Simulation summary

Crystal	Symmetry	System	Theory	Remark	Result
CaCdSn6S8	P-42m	-	GGA-PBE	doubtful	hole effective mass mh* harmonically averaged over directions 0.634 m_e
SrH4O3	Pmc21	-1.6% biaxial strain in the (100) plane	optB88-vdW	doubtful	hole effective mass mh* harmonically averaged over directions 2.696 m_e
Sc2In2Al3N7	R3m	-	GGA-PBEsol	-	hole effective mass mh* harmonically averaged over directions 0.680 m_e
Zn2SSe	R3m	at 1 gigapascals	GGA-PBEsol	-	hole effective mass mh* harmonically averaged over directions 0.280 m_e
Pb3TiZr2O9	Cmmm	at 12 GPa	GGA-PBEsol	doubtful	hole effective mass mh* harmonically averaged over directions 0.432 m_e
Li2SbVO6	R-3	-	vdW-DF-C09	-	hole effective mass mh* harmonically averaged over directions 1.977 m_e; arithmetic mean of the Voigt and Reuss shear moduli 95.76 GPa; Young's modulus E in the Hill approximation 238.0 GPa; C11 276.6 GPa; C12 60.18 GPa
InB2AlN4	P3m1	-	PW91	-	hole effective mass mh* harmonically averaged over directions 0.612 m_e
AlB3N2P2	R3m	-	LAK	-	hole effective mass mh* harmonically averaged over directions 0.384 m_e
La3YO6	P3m1	-3% strain along the [1-100] axis, no transverse cell relaxation	GGA-PBE	doubtful	hole effective mass mh* harmonically averaged over directions 2.226 m_e
β-SiBr4	-	+0.5% (100) biaxial strain	LDA	-	hole effective mass mh* harmonically averaged over directions 2.321 m_e
BaSrZrTiO6	Pmm2	-2.4% uniaxial strain along [001], other dimensions held	GGA-PBEsol	doubtful: the result may have an error that comes from the set-up or the analysis	hole effective mass mh* harmonically averaged over directions 1.223 m_e
InGaAlAs3	Pmm2	-	SCAN	-	hole effective mass mh* harmonically averaged over directions 0.132 m_e
Pb2ZrSnO6	I4/m	-	optB88-vdW	-	hole effective mass mh* harmonically averaged over directions 0.866 m_e
Janus SnSSe	P3m1	+1.5% biaxial strain in the (0001) plane, other dimensions held	LDA	-	hole effective mass mh* harmonically averaged over directions 0.501 m_e; strain energy 4.438 meV/atom; average in-plane normal stress (+ tensile, − compressive) 2.205 GPa
LaZrNO2	Pmma	-	mBJ	-	hole effective mass mh* harmonically averaged over directions 0.815 m_e
BiAlO3	R3m	in the BiFeO3 lattice	GGA-PBEsol	-	hole effective mass mh* harmonically averaged over directions 1.429 m_e